Task: estimate the HSE12s result for BaYBi [I4/mmm].
Answer: calculated bandgap energy 0.0 eV

Task: estimate the hybrid DFT (HSE06) result for Ti2TaVN2 [P4mm] (-1.5% biaxial strain in the (100) plane).
Answer: calculated bandgap energy 0.0 eV

Q: What does GW (G0W0@PBE) give for rock-salt MgS [Fm-3m]?
A: The calculated bandgap energy is 4.3 eV.

Q: What does DFT (r2SCAN) give for Ni3PtCu4 [P2/m]?
A: The calculated bandgap energy is 0.0 eV.

Task: estimate the DFT (r2SCAN) result for La4OsRhFe2Si8 [Cm] (+1.5% biaxial strain in the (001) plane).
Answer: calculated bandgap energy 0.0 eV

Task: estimate the B1WC result for HfRuCl6 [P-31m].
Answer: calculated bandgap energy 3.2 eV

Task: estimate the DFT-PBEsol result for Cs2Te5 [C2/m].
Answer: calculated bandgap energy 0.2 eV

Q: What does hybrid DFT (HSE06) give for BaPbO2 [P4/mmm] (on the lattice of BaCaO2)?
A: The calculated bandgap energy is 1.0 eV.

Q: What does hybrid DFT (HSE06) give for AgGaS2 [P3m1] (+3% uniaxial strain along [11-20])?
A: The calculated bandgap energy is 1.5 eV.
As measured, unstrained AgGaS2 (chalcopyrite, I-42d) has a band gap of 2.64 eV (298 K, direct).

Q: What does hybrid DFT (HSE06) give for TiTaRe4 [F-43m]?
A: The calculated bandgap energy is 0.0 eV.

Q: What does hybrid DFT (HSE06) give for CaBi2O6 [P-31m] (-1% biaxial strain in the (10-10) plane)?
A: The calculated bandgap energy is 2.8 eV.

Q: What does r²SCAN+D3(BJ) give for BaSbS2F [P21/c]?
A: The calculated bandgap energy is 2.1 eV.

Q: What does DFT (LDA) give for C2N4O4Te3 [C2/c]?
A: The calculated bandgap energy is 0.6 eV.

Q: What does DFT (LDA) give for Nb2Mo2Cr6CoNi [P2/m]?
A: The calculated bandgap energy is 0.0 eV.

Q: What does hybrid DFT (HSE06) give for AuCu3-type uranium trialuminide (remark: not the ground state)?
A: The calculated bandgap energy is 0.0 eV.
In experiments on it, the band gap is 0 eV (a metal, no gap).

Task: estimate the hybrid DFT (HSE06) result for ZnGaAsS [R3m] (-0.8% biaxial strain in the (0001) plane).
Answer: calculated bandgap energy 1.8 eV

Task: estimate the HSEsol result for Ga4Al4As6BiSb [Pm].
Answer: calculated bandgap energy 0.2 eV

Q: What does hybrid DFT (HSE06) give for In4AlAs5 [Cm] (+1.5% biaxial strain in the (100) plane)?
A: The calculated bandgap energy is 0.6 eV.

Q: What does DFT (r2SCAN) give for Cd2Hg2ZnSe3S2 [Cm] (+2% biaxial strain in the (100) plane, other dimensions held)?
A: The calculated bandgap energy is 0.4 eV.

Q: What does HISS give for Sc4SbTe4 [C2/m] (+2% uniaxial strain along [001], other dimensions held)?
A: The calculated bandgap energy is 0.0 eV.

Q: What does HSE06+D3 give for β-krypton difluoride (at 2 GPa)?
A: The calculated bandgap energy is 5.0 eV.

Task: estimate the DSH+SOC result for antifluorite Rb2O [Fm-3m] (at 1 GPa).
Answer: calculated bandgap energy 4.5 eV

Q: What does HSE06+D3(BJ) give for ZrTeSe2 [Pm]?
A: The calculated bandgap energy is 0.0 eV.

Task: estimate the r²SCAN+D3(BJ)-ATM+SOC result for C14H24Ge2 [C2/m].
Answer: calculated bandgap energy 4.9 eV

Q: What does DFT-PBEsol give for Zr2N2O [C2/m]?
A: The calculated bandgap energy is 1.7 eV.

Task: estimate the hybrid DFT (HSE06) result for zirconium digermanide (ZrGe2) [P4/nmm].
Answer: calculated bandgap energy 0.0 eV
As measured, ZrGe2 (oC12 (ZrSi2), Cmcm) has a band gap of 0 eV (a metal, no gap).

Q: What does r²SCAN0 give for Al4B3P3As4 [R3m] (+1.5% uniaxial strain along [0001])?
A: The calculated bandgap energy is 2.0 eV.

Q: What does hybrid DFT (HSE06) give for Ba2InO3Br [P4/nmm]?
A: The calculated bandgap energy is 3.2 eV.

Q: What does hybrid DFT (HSE06) give for Rb2TaSBr5 [I4mm] (on the lattice of Cs2TaSBr5)?
A: The calculated bandgap energy is 3.0 eV.

Q: What does DD-PBE0+SOC give for CsRb3P2Br10 [Pmm2] (at 1 GPa)?
A: The calculated bandgap energy is 4.0 eV.

Q: What does hybrid DFT (HSE06) give for V2SSe3 [Pmn21] (-1.5% biaxial strain in the (001) plane)?
A: The calculated bandgap energy is 0.0 eV.

Q: What does HSE06+D3(BJ) give for α-oxygen [C2/m] (started as C2/m)?
A: The calculated bandgap energy is 4.7 eV.